Computed values

Crystal; Space group; System; Method; DOS within ~0.4 eV of EF [states/eV per atom]
Al5Ta3; No. 123; Ge_{Al} center (next to 6 Al and 6 Ta), 1 in 20; LDA; 0.475
NiSi; Pmmn; -; RPBE; 0.279